First-principles data

Calculations on GeVO4 [I41md] with r²SCAN yield a formation energy per atom of -2.22 eV/atom.